Computed values

AM05 predicts that a neutral Zn vacancy (V<sub>Zn</sub>) in La1 Th3 Zn2 [Fmm2] (24-atom supercell, referenced to the pure elements) (remark: doubtful: it includes the strain energy of another functional's geometry) has a formation enthalpy of 1.42 eV.

GGA-PBEsol gives a (10-10) slab of Pb6 S5 Se1 [P-3m1] (film thickness 10.9 Å) a conduction band minimum below the vacuum level of 4.12 eV.

HSE06 hybrid DFT predicts that an isolated sheet of P1 Si1 has a calculated bandgap of 2.53 eV.

r2SCAN meta-GGA gives Al3 As3 Ga2 In1 P3 [P1] (remark: doubtful: it includes the strain energy of another functional's geometry) an enthalpy of mixing ΔH<sub>mix</sub> from the P1 end members InGa<sub>2</sub>Al<sub>3</sub>As<sub>6</sub> and InGa<sub>2</sub>Al<sub>3</sub>P<sub>6</sub> of 7.168 meV atom⁻¹.

PBE0@PBE predicts that the (100) surface of CaSrO4 [I422] (4.9 Å film) has a calculated minimum vertical band gap of 5.005 eV.

GFN1-xTB (tight binding) predicts that ordered Ge<sub>0.25</sub>Si<sub>0.75</sub> [Cmcm] has a cell volume per atom of 22.5 Å3/atom.

PBE0@PBE predicts that a (100) slab of tetragonal KHF<sub>2</sub> (film thickness 11.2 Å) has a calculated minimum vertical band gap of 9.761 eV.

DFT-LDA gives ordered Sn<sub>0.5</sub>Ge<sub>0.5</sub>Se<sub>0.5</sub>Te<sub>0.5</sub> [R3m] a bulk modulus B of 46 GPa.

Experiment gives Cl1 Na1 (Fm-3m) a surface energy of 0.3 J/m² (single crystal). MACE-MPA-0 (machine-learned potential) predicts that a (110) slab of Cl1 Na1 (film thickness 4.0 Å) has a surface formation energy of 0.31 J m-2.

r2SCAN meta-GGA predicts that BaSnZr2O6 [Pmm2] has a cell volume per atom of 14.8 Å3/atom.

GGA-PBEsol gives a (11-20) slab of ordered In<sub>0.8</sub>Al<sub>0.2</sub>P<sub>0.6</sub>Sb<sub>0.4</sub> [R3m] (film thickness 6.4 Å) an average nearest-neighbor distance of 2.537 Å, a slab thickness between the outermost nuclei of 5.262 Å and a shortest interatomic contact of 2.316 Å.

vdW-DF-C09 gives the (100) surface of VWN2 [Imm2] (5.6 Å film) a vacuum work function of 4.34 eV.

GGA-PBE predicts that Co2 Ni1 Si6 [C2/m] has an a-axis length of 5.379 Å, a lattice parameter b of 5.371 Å and a lattice parameter c of 8.495 Å.

r2SCAN meta-GGA predicts that ordered TiSi<sub>0.5</sub>Ge<sub>0.5</sub> [P-6m2] has an electronic DOS in a window of about ±0.4 eV centered on the Fermi energy of 0.437 states/eV per atom.

GGA-PBEsol predicts that the (11-20) surface of Ba2Ag2CS [P-6m2] (4.3 Å film) has an average nearest-neighbor distance of 2.343 Å, a slab thickness between the outermost nuclei of 3.205 Å and a shortest interatomic contact of 1.964 Å.

HSE06@PBE predicts that a neutral O vacancy (V<sub>O</sub>) (5-fold site) in Nb1 O8 Rb3 [I-42m] (supercell size: 24 atoms) has a calculated maximum bandgap in the neighbourhood of the Fermi energy of 5.008 eV and a calculated energy gap between occupied and unoccupied states of 5.008 eV.

r2SCAN meta-GGA gives Zr-site W (W<sub>Zr</sub>) in MgZn2-type ZrOs<sub>2</sub> (1/12 substitution) an energy of substitution of 2.44 eV.

GGA-PBEsol predicts that a thin (110)-oriented layer of As1 In1 (t ≈ 9 Å, outermost As atoms replaced with Sb) has an ionization energy of 4.47 eV.

GGA-PBEsol gives a (010) slab of Al1 As2 Ga2 P1 [Cm] (film thickness 5.9 Å) a conduction band minimum below the vacuum level of 5.03 eV.

GGA-PBEsol predicts that HfZrN2 [P-6m2] has a bulk modulus B of 275 GPa.

SevenNet-0 (machine-learned potential) predicts that Al5 Cu2 Ni3 [C2/m] has a bulk modulus B of 124 GPa.

GGA-PBEsol gives Co1 Fe5 Rh4 [P4/m] (remark: doubtful: the average over energy may be far from the value at the Fermi level itself, and can even change the other way) an electronic DOS in a window of about ±0.4 eV centered on the Fermi energy of 0.943 states/eV per atom and a spin polarisation in the vicinity of the Fermi level of -56.99 %.

r2SCAN meta-GGA gives a neutral Sb vacancy in TiSb2 [I4/mcm] (24-atom cell) a mean outward displacement of first-shell atoms from the defect site of 0.066 Å and a maximum host-atom displacement Δr<sub>max</sub> of 0.134 Å.

GGA-PBEsol predicts that a neutral Ge antisite on the Sb site (Ge<sub>Sb</sub>) (site 2 of 2) in ordered Sn<sub>0.5</sub>Ge<sub>0.5</sub>Sb<sub>2</sub>Te<sub>4</sub> [P-1] (supercell size: 28 atoms) has an electronic DOS in a window of about ±0.4 eV centered on the Fermi energy of 0.427 states/eV per atom.